Sb4Te3Se3 in R3m / r²SCAN+rVV10 / shear modulus 20 GPa / Young's modulus 51 GPa
B2 C2 Ca1 in No. 140 / r2SCAN / computed band gap 0.68 eV
F6 Mn1 Na1 Ti1 in No. 149 / PBEsol (remark: the magnetic order is undecided) / net moment 0.00 μB/atom
Br6 K4 V1 in No. 229 / r²SCAN+U+rVV10 / volume 35.1 Å³/atom